DFT results

molybdenum phosphide (MoP) (P-6m2) (WC-type structure, in shear on (0001) along [1-100], other stresses relaxed) was studied in GGA-PBEsol (remark: the same calculation in r2SCAN missed its lab check), where its ideal shear strength (first peak of the true stress) equals 23.0 GPa. Within RPBE, tin (Sn) (I41/amd) (white-tin-type structure, in shear on (110) along [001], other stresses relaxed) (remark: the same calculation in r2SCAN missed its lab check; so low a stress is rough, and there may be a later peak; in r2SCAN an instability sets in before the peak) is found to have an ideal shear strength (first peak of the true stress) of 1.30 GPa. Within HSE06 on r2SCAN geometries, zirconia (ZrO2) (Pca21) (polar orthorhombic structure, axes b < c < a, in shear on (001) along [010], other stresses relaxed) (remark: the same calculation in r2SCAN missed its lab check) is found to have an ideal shear strength (estimated at r2SCAN's peak strain) of 7.57 GPa. cobalt (Co) (Fm-3m) (in shear on (111) along [-1-12], other stresses relaxed) was studied in r²SCAN (remark: the same calculation in PBEsol missed its lab check; the functionals may not fail in the same way; in PBEsol an instability sets in before the peak), where its ideal shear strength (first peak of the true stress) equals 15.2 GPa.